When an O self-interstitial in β-Ga2O3 (overall spin moment 0 μB when the defect charge is 0, 1 μB when it is -1, metastable arrangement when it is 0) is calculated with HISS (remark: a lower electronic state was found; one charge is never the lowest (negative U); the host also self-traps holes; such values missed their lab check), the vertical emission energy for radiative hole capture at charge state -1 is 0.97 eV.

We ran r2SCAN on C on O's site in hexagonal La2O3 in P-3m1 (net spin 0 μB at charge +4 and 1 μB at charge +3, in a metastable form at charge +3) (remark: it has rearranged away from the named sites; one charge is never the lowest (negative U); such energies were too low in their lab check) and found that its vertical photoluminescence energy for electron capture at charge +4 is 0.43 eV and its vertical electron photoionization energy of the defect in charge state +3 is 2.95 eV.

We ran r2SCAN on N on O's site in HfZrO4 in Pc (on the O site with 2 Hf + 1 Zr neighbours at a mean 2.11 Å, net spin 1 μB at charge +2 and 0 μB at charge +1, in a metastable form at charge +1) (remark: such energies were too low in their lab check) and found that its vertical photoluminescence energy for electron capture at charge +2 is 1.95 eV and its vertical electron photoionization energy of the defect in charge state +1 is 4.27 eV.

We ran HSE06 on a defect pair of a N-for-O substitution and a missing O atom in monoclinic HfO2 (4-fold Hf-coordinated O site (mean distance 2.20 Å) and 4-fold Hf-coordinated O site (mean distance 2.20 Å), total magnetic moment 1 μB for q = 0 and 0 μB for q = -1, metastable configuration for q = 0) (remark: the host also self-traps holes; such energies were too low in their lab check) and found that its vertical emission energy for radiative hole capture at charge state -1 is 3.01 eV and its E_opt (vertical), hole photoionization to the valence band from charge 0 is 4.93 eV.

When a Pt-for-Ga substitution in GaP (total magnetic moment 0 μB for q = -1 and 1 μB for q = -2) is calculated with HSE06 (remark: the spin is unsure; a lower electronic state was found; such energies were too low in their lab check), the vertical photoluminescence energy for electron capture at charge -1 is 0.54 eV, the vertical electron photoionization energy of the defect in charge state -2 is 1.06 eV, the vertical emission energy for radiative hole capture at charge state -2 is 1.20 eV and the E_opt (vertical), hole photoionization to the valence band from charge -1 is 1.72 eV.

When a defect pair of a substitutional Ga dopant and a substitutional In dopant in Ge (total magnetic moment 0 μB for q = 0 and 1 μB for q = -1) is calculated with DD-r2SCAN (remark: the pair isn't bound at some charges; such values missed their lab check), the vertical photoluminescence energy for electron capture at charge 0 is 0.52 eV and the E_opt (vertical), hole photoionization to the valence band from charge 0 is 0.18 eV.

When interstitial H in zinc-blende ZnS in F-43m (net spin 1 μB at charge 0 and 0 μB at charge -1) is calculated with HISS (remark: one charge is never the lowest (negative U); such values missed their lab check), the vertical photoluminescence energy for electron capture at charge 0 is 0.83 eV, the vertical electron photoionization energy of the defect in charge state -1 is 3.01 eV, the vertical emission energy for radiative hole capture at charge state -1 is 0.91 eV and the E_opt (vertical), hole photoionization to the valence band from charge 0 is 3.09 eV.

We ran DD-r2SCAN on a Ru interstitial in 4H-CSi (total magnetic moment 0 μB for q = 0 and 1 μB for q = -1) (remark: one charge is never the lowest (negative U); such values missed their lab check) and found that its vertical photoluminescence energy for electron capture at charge 0 is 0.43 eV, its vertical electron photoionization energy of the defect in charge state -1 is 1.78 eV, its vertical emission energy for radiative hole capture at charge state -1 is 1.72 eV and its E_opt (vertical), hole photoionization to the valence band from charge 0 is 3.07 eV.